DFT results

EAM (force field) predicts that PdPt (C2/m) (remark: without LO-TO splitting) has a top zone-centre optical mode of 208 cm⁻¹.

r²SCAN gives ordered CdGeAs0.5PSb0.5 (C2) (remark: without LO-TO splitting) a top zone-centre optical mode of 340 cm⁻¹.

HSE06 gives Ba2TaSnO6 (P4/mmm) (-1.5% uniaxial strain along [110]) (remark: without LO-TO splitting) a top zone-centre optical mode of 634 cm⁻¹.

PBEsol gives ordered Sc0.5Al0.5N (P4/nmm) (P = 4.5 GPa) (remark: without LO-TO splitting) a top zone-centre optical mode of 786 cm⁻¹.

PET-MAD-S 1.6 (machine-learned potential) gives BaCaBiF (P4/nmm) (remark: without LO-TO splitting) a top zone-centre optical mode of 225 cm⁻¹.

PBEsol gives ordered Cs0.5Rb0.5MgBi (P4mm) (remark: without LO-TO splitting) a top zone-centre optical mode of 239 cm⁻¹.

r2SCAN+D3(BJ) predicts that 1T-Sc2CCl2 (P-3m1) (remark: without LO-TO splitting) has a top zone-centre optical mode of 609 cm⁻¹.

HSE06 gives L12 ZrRh3 (Pm-3m) (+2.4% biaxial strain in the (111) plane) (remark: without LO-TO splitting) a top zone-centre optical mode of 215 cm⁻¹.

PBEsol predicts that ScAgCd2 (Fm-3m) (biaxially strained by +0.8% in the (111) plane) (remark: without LO-TO splitting) has a top zone-centre optical mode of 213 cm⁻¹.

r²SCAN gives ZrPd3Au2 (Cmmm) (remark: without LO-TO splitting) a top zone-centre optical mode of 196 cm⁻¹.

HSE06 predicts that epsilon-titanium monoxide (under biaxial strain of +4.5% in the (0001) plane, other dimensions fixed) (remark: without LO-TO splitting) has a top zone-centre optical mode of 506 cm⁻¹.

PBEsol predicts that Ti6ZnSi (Pm-3) (remark: without LO-TO splitting) has a top zone-centre optical mode of 331 cm⁻¹.

PBEsol gives NbRu2Pt (P4/mmm) (remark: without LO-TO splitting) a top zone-centre optical mode of 205 cm⁻¹.

PBEsol predicts that MgLaNO (P4/mmm) (remark: without LO-TO splitting) has a top zone-centre optical mode of 483 cm⁻¹.

MACE-MPA-0 (machine-learned potential) gives MgLa2ZrO6 (R-3) (remark: without LO-TO splitting) a top zone-centre optical mode of 669 cm⁻¹.

optPBE-vdW gives Sn3Ge8Pb (P3m1) (-2.25% biaxial strain in the (11-20) plane) (remark: without LO-TO splitting) a top zone-centre optical mode of 252 cm⁻¹.